Task: estimate the r2SCAN+rVV10 result for the (010) surface of ordered GeTe0.25Se0.75 [Pmn21] (terminated by 2 Ge over 2 Se).
Answer: surface energy 0.4 J/m²

Q: What does r2SCAN give for the (111) surface of HoCd [Pm-3m] (terminated by half a plane of Cd over Ho)?
A: The surface energy is 1.2 J/m².